r2SCAN run on Cu1 Ga1 Rh2 in P4/mmm, No. 123 finished: interband ε2 (0.5 eV) = 68, interband ε2 (0.75 eV) = 44, interband ε2 (1 eV) = 30, interband ε2 (1.25 eV) = 21, interband ε2 (1.5 eV) = 19, interband ε2 (2 eV) = 19
r2SCAN run on Au1 Sc1 Zn1 in Immm, No. 71 finished: permittivity at 633 nm (ε1) = -4.4, permittivity at 633 nm (ε2) = 13
r2SCAN+U run on Fe1 O6 Sb1 Ti1 in P42nm, No. 102 finished: bulk modulus = 215 GPa
HSE06 run on Cu1 Er1 O8 W2 in P-1, No. 2 (remark: 4f levels left out) finished: theoretical band gap = 2.3 eV
r2SCAN+U run on Bi2 Co1 O6 Ti1 in P21/c, No. 14 finished: hole mass (at 5° from the normal to the bc plane) = 1.2 m_e, hole mass (along b) = 2.3 m_e, hole mass (at 5° from c) = 3.0 m_e
r2SCAN+rVV10 run on F2 O1 Sb4 Sr8 in I4/mmm, No. 139 finished: hole mass (in the ab plane) = 0.34 m_e, hole mass (along c) = 26 m_e
r2SCAN run on Ga1 Sc3 Zn1 in Cmcm, No. 63 finished: shear modulus = 47.5 GPa, Young's modulus = 118 GPa, Poisson ratio = 0.24, density = 4.52 g/cm³, hydrostatic bulk modulus = 76.3 GPa, universal anisotropy index = 1.5
r2SCAN run on Ga3 Pd4 Si1 Sr2 in P-4m2, No. 115 finished: reflectance (450 nm) = 54 %, reflectance (550 nm) = 70 %, reflectance (633 nm) = 73 %, reflectance (650 nm) = 73 %
r2SCAN run on FeH3 in Pm-3m finished: volume = 5 Å³/atom
HSE06 run on Mn1 O6 Ru1 Sn1 in P42nm, No. 102 finished: sizes of the largest moments within atomic spheres (Mn) = 2.70 μB, sizes of the largest moments within atomic spheres (Ru) = 1.19 μB
r2SCAN+U run on Cl18 K1 Nb6 U1 in R3, No. 146 finished: magnetic moment = 0.1 μB/atom
r2SCAN run on Heusler Pd2TiSn finished: colour CIELAB (L*) = 75, colour CIELAB (a*) = -5, colour CIELAB (b*) = 5, colour CIELAB (C*) = 7